Calculated properties

The reaction Zr(tfac)2* + 2 F* → Zr vacancy + ZrF2(tfac)2(g) (tfac = trifluoroacetylacetonate) at a top Zr atom (originally bonded to 6 F; already out on the surface, 6.4 Å from its lattice site) on F-covered monoclinic ZrO₂(-111), 18.0 F atoms/nm² (restructured surface, 1.33 nm² supercell) was studied in ωB97M-V//r²SCAN+rVV10 (remark: not checked against measurements; crowded by its periodic images; the surface has many rebuilt forms, and lower ones may exist; the surface is metastable, as it has a lower form), where its desorption energy (E_des) of the etch product equals 3.79 eV. the step HCl* → Cl* + H* on the Al-terminated Al₃Ti(110) surface with a Cl precoverage of 11.4 nm⁻² (A = 1.4 nm²) was studied in optB88-vdW//rev-vdW-DF2 (remark: the same calculation in rev-vdW-DF2 missed its lab check on clean surfaces' barriers; the layer has a lower arrangement that the search missed; the surface itself rearranges; counts from the reactant's rearranged layer; the top may be too high, as its layer is in a higher form than the reactant's; may include a further rebuilding of the surface), where its transition-state energy referenced to the vapor-phase reactant equals 0.25 eV and its change in apparent activation energy relative to the clean surface, both measured from the gas phase equals 0.34 eV. Within r²SCAN+rVV10, the reaction Si-O + H2O → Si-OH + H-O of one molecule with one Si-O bond in amorphous TiSi2O6 (at one 1.61 Å bond picked as typical, with the attacked Si bonded to 4 O, and the leaving O to 2 Si at an angle of 155° to the bond, in the product) (remark: a learned potential made the glass; other bonds change too) is found to have a net atomic charge on the attacked Si (Bader) of 3.25 e, an AIM charge on the departing oxygen atom of -1.47 e, a Bader charge on the O atom of the molecule of -1.49 e and a transferred-H Bader charge of 0.67 e. wurtzite-structure GaN containing 8.33 at.% zinc and 8.33 at.% silicon relative to total cations ((0001)-oriented film at -2% epitaxial strain, biaxial, one Ga₄₀Zn₄Si₄N₄₈ special quasirandom structure, uniform switching through the hexagonal layered (h-BN-type) phase) was studied in DFT-LDA (remark: not checked against measurements), where its energy barrier to polarisation reversal, ΔEb equals 648.8 meV per formula unit, its ΔE(reversed − initial), same dopant site occupancy equals 0.8 meV per formula unit and its spontaneous polarization Ps (half the switched charge along c) equals 146.9 μC/cm². Within r²SCAN + T-matrix and Boltzmann transport, Sr(Si) in zinc blende Ge₀.₅Si₀.₅ (ordered approximant, uncharged defects at 1 x 10^20/cm3, strontium relaxed out of the substitutional site, much like a close vacancy–interstitial pair) (remark: this method missed its lab check; rough, as its electronic state depends on the k-points; the real, disordered material conducts heat much less well; rough, as an atom is too loosely held to be harmonic; sensitive to a small gap between the defect's levels) is found to have a defect contribution to the mean phonon scattering rate at 0.5 THz of 0.13 ns⁻¹, a defect contribution to the mean phonon scattering rate at 1 THz of 100 ns⁻¹, a defect contribution to the mean phonon scattering rate at 1.5 THz of 110 ns⁻¹, a defect contribution to the mean phonon scattering rate at 2 THz of 98 ns⁻¹, a defect contribution to the mean phonon scattering rate at 3 THz of 140 ns⁻¹ and a defect contribution to the mean phonon scattering rate at 4 THz of 120 ns⁻¹. An O atom (bonded to 3 In and 1 Zn; 3.77 Å from the defect) at an O vacancy (charge 0; the missing O was bonded to 3 In; nearest metals In at 1.7 Å, In at 1.9 Å, In at 2.0 Å, In at 3.6 Å and Zn at 3.7 Å) in amorphous In-Ga-Zn oxide (In:Ga:Zn = 3:1:1) was studied in r²SCAN (remark: not checked against measurements; a learned potential made the glass; with the core hole its sign may differ), where its O 1s binding energy shift in the initial-state approximation, relative to the O mean in the pristine film equals 0.24 eV and its O 1s binding energy shift in the initial-state approximation, relative to the same atom without the defect equals -0.01 eV. Within r²SCAN+rVV10, charge-compensated Ba-doped tetragonal Hf₀.₅Zr₀.₅O₂ (P42/nmc) with Ba on 3.12% of cation sites and vacancies on 1.56% of O sites (in-plane lattice fixed to the polar phase's (111) plane at -3% biaxial strain, most stable orientation of this phase, one Zr₁₆Hf₁₅BaO₆₃ special quasirandom structure) (remark: this method missed its lab check; the tetragonal cell is distorted, and is tetragonal only on average) is found to have a total energy difference with respect to the Pca2_1 ferroelectric film of -21.8 meV per formula unit. Hf(Al) in wurtzite aluminium nitride (charge 0, spin 1/2, about Cs symmetry, nucleus: Hf with 5 N at 2.02 to 2.94 Å, part of the defect and with the most spin) was studied in PBEsol on HSE06 geometries, where its Voronoi atomic spin population ρ equals 0.270 electrons. Within r²SCAN, an O atom (neighbours Ga at 1.91 Å (which has 4 O), In at 2.21 Å (6 O), In at 2.21 Å (5 O), In at 2.25 Å (5 O)) in In-Ga-O in the amorphous phase (In:Ga at. ratio 3:1) (defect-free, melt-quenched sample 8) (remark: not checked against measurements; a learned potential made the glass) is found to have an O 1s binding energy shift in the initial-state approximation, relative to the O mean in the pristine film of 0.64 eV. H adatom on Ir(111) already carrying 3.9 CO species/nm² (A = 1.03 nm²) was studied in rev-vdW-DF2, where its nearest surface Ir distance from adsorbate H equals 1.60 Å. Within LAK on r²SCAN geometries, an In atom (bonded to 6 O at 2.11 to 2.29 Å) in amorphous mixed oxide of indium, gallium and zinc in the atomic proportions 2:1:3 (defect-free, melt-quenched sample 5) (remark: such values missed their lab check, which had only other elements; a learned potential made the glass) is found to have a ¹¹⁵In NMR quadrupolar coupling parameter C_Q of -170 MHz. Within RPBE, a single iron atom on the (0001) face of ruthenium (remark: the same calculation in r2SCAN+rVV10 missed its lab check on barriers) is found to have a surface migration energy by the hopping mechanism, easiest direction of 0.250 eV. Ga on As's site next to Zn on Ga's site in zinc-blende GaAs (F-43m) (charge 0, spin 1/2, about Cs symmetry, nucleus: Ga with 1 Ga at 2.40 Å and 3 As at 2.44 to 2.49 Å, 2.4 Å from the atom with the most spin) was studied in HSE (remark: probably depends on the cell's size; rough, as it's sensitive to the k-mesh; the isotropic part lacks core polarization), where its Fermi contact term for ⁶⁹Ga equals -75.6 MHz and its ⁶⁹Ga anisotropic hyperfine parameter b (A∥ = a + 2b) equals -1.42 MHz. An N atom (bonded to 2 C and Hf, and to Ge of the surface; one of 2 alike) of intact adsorbed HfCp(NMe2)3 on clean Ge(100)-p(2×2) with buckled dimers (0.78 nm⁻² coverage) was studied in PBEsol ΔSCF on r²SCAN+rVV10 geometries (remark: its lab check passed, but had no case like this; partly dissociated, with a bond stretched by over 18%), where its binding energy Eb of the nitrogen 1s level with respect to the vacuum level of the surface without adsorbates (calibrated to one measured line) equals 403.88 eV. Within GGA-PBEsol, a single Cu adatom at a square-microfacet (A-type) step on the Re(0001) surface (remark: the same calculation in r2SCAN+rVV10 missed its lab check on metal adatoms) is found to have an adatom adsorption energy at the lower step edge, referenced to the isolated atom (negative if bound) of -4.464 eV. an interstitial H atom close to the interface of amorphous Al₂O₃ with single-layer MoS₂ (on the a-Al₂O₃ side, 6.5 Å from interface 1, bonds: 1 O at charge +1, 2 Al at charge -1) was studied in HSE06+D3(BJ) (remark: one site in one model; shallow levels aren't counted), where its equilibrium defect charge for any Fermi-level position within the band gap of monolayer MoS₂ equals 1 e. Within r²SCAN, the 36 Ga atoms in amorphous mixed oxide of indium, gallium and zinc in the atomic proportions 2:3:1 (defect-free, melt-quenched sample 8) (remark: not checked against measurements; a learned potential made the glass) is found to have a site-to-site standard deviation of the initial-state gallium 1s core-level shift of 0.25 eV, a min. Ga 1s ΔEB (initial state, vs. mean) of -0.54 eV and a maximum ΔEB(Ga 1s) (initial-state, relative to the atoms' mean) of 0.41 eV. a 5-atom Mg cluster on Si(111), with one CH3 on each top Si atom (unreacted with the surface) was studied in r²SCAN+rVV10 (remark: this method missed its lab check; a larger cell may hold a lower, longer shape; the flat form may be barely stable, or a saddle), where its flat-lying to heaped or upright conversion energy equals -0.60 eV. Within r²SCAN molecular dynamics, the recoil ejection of Cl from the surface of amorphous HfO2 with 6.7 OH per nm², then modified (added HCl: 0.8 per nm²) (kick along the outward normal to the Cl atom, which has 1 Cl-Hf bond to the surface and lies 1.27 Å below the highest atom, 1.19 nm² cell at 0 K, one trajectory after a recoil of 6.928 eV) (remark: a learned potential made the glass) is found to have an instantaneous Ek of Cl in the surface-normal direction at 8.7 fs of 6.52 eV, an instantaneous Ek of Cl in the surface-normal direction at 17.7 fs of 5.84 eV, an instantaneous Ek of Cl in the surface-normal direction at 26.7 fs of 5.25 eV, an instantaneous Ek of Cl in the surface-normal direction at 35.7 fs of 4.77 eV, an instantaneous Ek of Cl in the surface-normal direction at 46.2 fs of 4.31 eV and an instantaneous Ek of Cl in the surface-normal direction at 56.7 fs of 3.91 eV. the R3m phase of InGaZnO₄ with lanthanum impurities occupying 6.25% of the zinc lattice sites (7.7×10²⁰ per cm³) (Ga/Zn layer-ordered crystal, periodic neutral dopants, pristine r2SCAN cell, no SOC) was studied in LAK on r²SCAN geometries (remark: not checked against measurements), where its free electrons per dopant equals 1. N on O's site with added H near the interface of amorphous SiO2 on amorphous InGaZnO4 (6.3 Å into the amorphous InGaZnO4 from interface 2) was studied in r²SCAN (remark: one site in one model; a metastable level in HSE06; the glass itself may hold the carrier; the passivant doesn't stay bonded at the defect; includes a wider rearrangement of the stack; an unsure charge correction; the same calculation in HSE06 missed its lab check), where its +6/+5 CTL referenced to the VBM of amorphous InGaZnO₄ equals 1.08 eV, its +5/+4 CTL referenced to the VBM of amorphous InGaZnO₄ equals 1.00 eV, its +4/+3 CTL referenced to the VBM of amorphous InGaZnO₄ equals 0.98 eV and its +3/+2 CTL referenced to the VBM of amorphous InGaZnO₄ equals 0.93 eV. An O atom (bonded to 4 Ga at 1.85 to 2.25 Å) in Ga-Zn-O in the amorphous phase (Ga:Zn at. ratio 2:1) (defect-free, melt-quenched sample 4) was studied in r²SCAN with semicore states (remark: such values missed their lab check; a learned potential made the glass; the sign means little, as η is near 1), where its ¹⁷O quadrupolar coupling constant C_Q equals -2.40 MHz. a shorted capacitor of polar (Pca21) Hf0.5Zr0.5O2 (001) between Ti-ended TiN(111) electrodes (8 cation planes thick, ordered alloy, rock-salt TiN strained to fit the film, abrupt single-domain model, polarization counted from cubic fluorite, with 1/6 O added for each outermost cation at its top interface) was studied in LDA on r²SCAN+rVV10 geometries (remark: not checked against measurements; sensitive to spin; such voltages were far off in lab checks, mostly with the wrong sign), where its built-in potential at zero displacement field (top minus bottom electron barrier) equals 0.13 V. the aqueous Zr(OH)₃-OZr(OH)₃ + HF₂⁻ reaction (Zr–O cleavage, ZrO₂ cluster model) (4 additional explicit H₂O, etchant at 1 mol L⁻¹, path starting with binding of the new group at the metal center) was studied in r²SCAN-D4/SMD//B3LYP-D4 (remark: this method missed its lab check; includes the metal's uptake of water; the metal may hold too few waters; forms with a further bridge, which can be much lower, were left out), where its ΔGRC relative to isolated reactants (T = 25 °C) equals -87.0 kJ/mol, its Gibbs free energy of the first transition state (Zr-F bond formation) relative to the separated reactants at 25 °C equals -62.7 kJ/mol, its relative free energy ΔG of IM1 at 25 °C (bond still intact, new ligand other than water at the metal centre, separated reactants taken as zero) equals -121.4 kJ/mol, its second-transition-state Gibbs free energy relative to the reactant asymptote, Zr-F forms and Zr-O breaks, 25 °C equals -95.9 kJ/mol, its free energy of intermediate 2, with the bond unbroken and a new non-aqua ligand on the metal centre, relative to the isolated reactants at 25 °C equals -147.0 kJ/mol and its Gibbs energy of the third transition state relative to the separated reactants (Zr-O forms and Zr-O breaks, 25 °C) equals -98.4 kJ/mol. Within rev-vdW-DF2, the band of the Si-O stretch of OH bonded to Si (mixed with the bend of OH bonded to Si; motion of the slab's own bonds; 5 modes per cell) at the reacting site before the step Hf-O-H* + AlMe3 → Hf-O-AlMe2* + CH4 (earlier: HfCl4 binds at O-H and loses Cl as HCl, then H2O replaces the grafted group's Cl with OH, releasing HCl (three times)) on hydroxylated α-cristobalite SiO₂(101) (single silanols, 4.9 OH/nm²) (simulation cell of 1.6 nm²) (remark: such values missed their lab check in r2SCAN+rVV10) is found to have an intensity-weighted ⟨ν̃_harm⟩ of 904 cm⁻¹. Within HSE06 on r²SCAN geometries, a Zn atom (bonded to 4 O; 3.39 Å from the defect) at an O vacancy holding one H (charge -1; as H on metal; the missing O was bonded to 1 Ga and 2 Zn; nearest metals Zn at 1.4 Å, Ga at 1.6 Å, Zn at 2.3 Å, Zn at 3.2 Å and Zn at 3.3 Å) in Ga-Zn-O in the amorphous phase (Ga:Zn at. ratio 1:2) (remark: such values missed their lab check; a learned potential made the glass; metals trap two of the electrons, and in HSE06 such forms are almost never as stable as charge +1) is found to have a C_Q(⁶⁷Zn) of 39.4 MHz. A Zn atom (bonded to 5 O; 3.12 Å from the defect) at interstitial H (charge -1; as H on metal; nearest metals Zn at 1.7 Å, Zn at 1.8 Å, Ga at 3.1 Å, Zn at 3.1 Å and Ga at 3.2 Å) in amorphous mixed oxide of indium, gallium and zinc in the atomic proportions 3:2:1 was studied in LAK on r²SCAN geometries (remark: such values missed their lab check; a learned potential made the glass; usually not the lowest form at this charge), where its C_Q(⁶⁷Zn) equals -7.5 MHz. Zn₂SnO₄ (P₄₁₂₂), with 25% of Sn replaced by Ge (3.1 × 10^21 cm^-3) (neutral dopants arranged periodically, fixed undoped r2SCAN cell, without spin-orbit interaction) was studied in TASK on r²SCAN geometries (remark: not checked against measurements), where its doping-induced valence band edge shift (aligned at the host cores) equals 0.032 eV, its remaining spectral weight at the top of the valence band equals 98 %, its projection of the VBM state onto Ge equals 0.1 %, its shift of the conduction band minimum on doping, referenced to the host atomic cores equals 0.000 eV, its spectral weight retained by the conduction band edge equals 99 % and its CBM weight on Ge equals 6.6 %. hydrogen transfer from SiHCl₃* to the Sc/Si-terminated ScSi(010) surface (c < a < b axis convention) to give SiCl₃* and H* was studied in RPBE//rev-vdW-DF2 (remark: the path may rise further; it probably has a faster way to split; only an estimate, as no saddle converged; a reactant or product has no intact minimum; further bonds break past the saddle), where its transition-state energy referenced to the vapor-phase reactant equals -1.76 eV. Within r²SCAN, an O atom (bonded to 1 Ga and 2 Zn; 3.85 Å from the defect) at an O vacancy (charge 0; the missing O was bonded to 2 Ga and 1 Zn; nearest metals Ga at 1.4 Å, Zn at 1.9 Å, Ga at 2.0 Å, Ga at 3.3 Å and Ga at 3.4 Å) in Ga-Zn-O in the amorphous phase (Ga:Zn at. ratio 1:1) (remark: not checked against measurements; a learned potential made the glass; with the core hole its sign may differ) is found to have an O 1s binding energy shift in the initial-state approximation, relative to the O mean in the pristine film of -0.54 eV and an O 1s binding energy shift in the initial-state approximation, relative to the same atom without the defect of -0.04 eV. An N atom (in a molecule with no bond to the surface; bonded to 2 C and Sn; accepting an H bond from N; one of 4 alike) of intact adsorbed Sn(NMe2)4 on NH₂/NH-terminated β-Si₃N₄(0001) with 6.0 NH₂ nm⁻² and 6.0 NH nm⁻² (0.67 nm⁻² coverage) was studied in PBEsol ΔSCF on r²SCAN+rVV10 geometries (remark: not checked against measurements), where its XPS chemical shift of N 1s relative to nitrogen bonded to 2 C and Sn in gaseous tetrakis(dimethylamino)tin equals -0.46 eV. Within ωB97M-V//ωB97X-D3(BJ), gaseous SnCl4(PH3) (name: tetrachloro(phosphine)tin) (remark: not checked against measurements) is found to have an adiabatic EA (anion relaxes to weakly associated fragments) of 2.51 eV and an E(neutral) − E(anion) at the optimised anion geometry (weakly bound fragments) of 3.69 eV.